DFT results

* HfZr₂S₆ (R3̄): PET-OMat-S+D3(BJ) (machine-learned potential) (remark: without LO-TO splitting) highest-frequency Γ mode without LO–TO splitting 328 cm⁻¹
* Ag₂In (Cmcm), (001) biaxial strain, ε∥ = +1.5%, ε⊥ = 0: DFT (PBEsol) calculated E_gap 0.00 eV
* Ga3Al2AsSb4 (R3m), -1.6% uniaxial strain along [0001]: r2SCAN meta-GGA (remark: without LO-TO splitting) highest-frequency Γ mode without LO–TO splitting 338 cm⁻¹
* HfTiS₂Se₂ (P3̄m1): vdW-DF-cx density of electronic states g(E) within roughly 0.4 eV on either side of the Fermi level 0.359 states/eV per atom
* MgIn₂Se₃S (P1): HLE17 (remark: doubtful) hole eff. mass (directional harmonic avg.) 0.631 m0
* In₂ScAlAs₄ (R3m): HSE06 hybrid DFT calculated E_gap 1.44 eV
* MnCo5Sb (P4/mmm): HSE06 hybrid DFT (remark: doubtful) V/N 14.5 Å3/atom
* Mn₃Si (trimanganese silicide) (Fm3̄m), under uniaxial strain of -1.2% in the [001] direction: vdW-DF-cx density of electronic states g(E) within roughly 0.2 eV on either side of the Fermi level 1.114 states/eV per atom, avg. Fermi velocity vF 1.756 10⁵ m/s, spin polarization near EF 58.25 %, maximum site-projected spin moment 2.063 Bohr magnetons; vs lab value: unstrained Mn3Si (D0_3, Fm-3m): ordered moment 0.19 μB (for Mn, 4.2 K, B/D sites)